{"formula": "fluorine solute at the Σ11[11̄0](113) symmetrical tilt grain boundary in face-centered cubic copper", "case": "one solute per 0.85 nm² of GB, occupying the Cu site that is most compressed", "xc": "r²SCAN", "remark": "this method missed its lab check", "segregation energy relative to a substitutional site in bulk Cu (negative = favorable segregation) [eV]": -0.03}